| crystal | space group | functional | splitting of the top two valence bands [eV] |
|---|---|---|---|
| AlInZnTeSe₃ | P1, No. 1 | r2SCAN+rVV10 | 0.23 |